DFT results

Calculations on TiNb₂O₆ (P4₂/mnm) with r2SCAN meta-GGA yield an E_f of -2.9 eV atom⁻¹.
Calculations on Ba₂GeP₄ (I-42d) (temperature: 600, bands: hse06, carriers: electrons, doping: 19) with r2SCAN's bands fitted to HSE06's (with spin-orbit coupling) yield a band-gap energy of the bands employed, from HSE06 with spin-orbit coupling (SOC) of 1.38 eV.
Calculations on CuVO2 (R-3m) (temperature: 300) with Boltzmann equation in PET-OMat, on a structure that the potential relaxed and DFT didn't yield a direction-averaged lattice thermal conductivity at 300 K from the phonon BTE with a machine-learning interatomic potential of 17.61 W/(m K), a highest principal lattice thermal conductivity at 300 K from the Peierls–Boltzmann equation with a machine-learned force field of 24.70 W/(m K), a lowest principal lattice thermal conductivity (LTC) at 300 K from a phonon BTE calculation with a machine learning potential (MLP) of 14.07 W/(m K), a ratio of maximum to minimum directional lattice thermal conductivity at 300 K from the Boltzmann transport equation with a machine learning interatomic potential of 1.76, a mean lattice contribution to the thermal conductivity at 300 K with all elements monoisotopic (Boltzmann equation, machine-learnt potential) of 17.76 W/(m K) and an average phonon linewidth-to-frequency ratio at 300 K from the Boltzmann transport equation with a machine-learned interatomic potential of 5.86 %.
With Meep, on r2SCAN, we obtain for Y₅ZnSb₄ (I4/m) (gap: HSE06, wavelength: 365, period: 100, width: 30, height: 150) an ER of the wire-grid polarizer (WGP) at 365 nm of 23.7 dB and a transmission of the wire grid at 365 nm of 66 %.
Calculations on AgGa₃SbAsS₂ (Pmc2₁) with HSE06 hybrid DFT yield an E_f of -0.5 eV atom⁻¹.
Calculations on Ba₂HfZrO₆ (Fm-3m) with r2SCAN meta-GGA yield a mass per unit volume of 7.22 g/cm3, a decomposition energy (negative if stable) of 0 meV atom⁻¹ and an atomization energy per atom of 6.94 eV atom⁻¹.
Calculations on Zr₆PtPb (F4₁32) with r2SCAN meta-GGA yield a cell volume per atom of 22 Å3/atom.
Calculations on schafarzikite-type ZnSb₂O₄ with HSE06 hybrid DFT yield a calculated energy band gap of 3.6 eV.
With r2SCAN meta-GGA, we obtain for Ho5RhAu9 (I4mm) a mass per unit volume of 14.84 g/cm3, a decomposition energy (negative if stable) of 34 meV atom⁻¹ and a Fermi-level density of states of 0.35 per eV per atom.
Calculations on K₄AgPO₄ (P2₁/m) with r2SCAN meta-GGA yield a cell volume per atom of 20 Å3/atom.
With r2SCAN meta-GGA, we obtain for GaSiPN₄ (I2₁2₁2₁) a shear modulus G of 138 GPa and a tensile modulus of 350 GPa.
With DD-r2SCANH with spin-orbit coupling, we obtain for ZnAlON (Pmc2₁) an energy by which the lowest direct gap exceeds the band gap with the DD-r2SCANH functional of 0.44 eV.